First-principles data

Formula & Space group & System & Theory & Result \\
\hline
Cl2HgSSb2Se & #8 & -2% biaxial strain parallel to (100) & evGW0@r2SCAN & calculated E_g 2.11 eV \\
CoGe2Ta & #129 & - & SevenNet-0 (machine-learned potential) & frequency of the lowest Γ-point optical mode (negative values denote imaginary frequencies) 83.61 cm-1 \\